According to ωB97M-V//ωB97X-D3(BJ), the gas-phase dissociation Hf(NH2)2(NMe2)2⁺ → Hf(NH2)(NMe2)2⁺ + NH2 (remark: not checked against measurements) has a dissociation energy at 0 K of 2.97 eV.
At the ωB97M-V//ωB97X-D3(BJ) level, the gas-phase dissociation Ge(OH)(dmap)⁺ → Ge(dmap) + OH⁺ (dmap: 1-dimethylamino-2-propoxo) (remark: not checked against measurements) shows a dissociation energy at 0 K of 9.78 eV.
At the ωB97M-V//ωB97X-D3(BJ) level, the breakup of free AlBr3(C2H4)⁺ into the C2H4⁺ fragment ion and its neutral partner AlBr3 (remark: not checked against measurements) shows a dissociation energy at 0 K of 1.13 eV.
At the ωB97M-V//ωB97X-D3(BJ) level, the breakup of free CF3CH2OCF2CHF2⁺ into the CHF2⁺ fragment ion and its neutral partner CF3CH2OCF2 (parent molecule: 1,1,2,2-tetrafluoroethyl 2,2,2-trifluoroethyl ether) (remark: not checked against measurements) shows a dissociation energy at 0 K of 1.60 eV.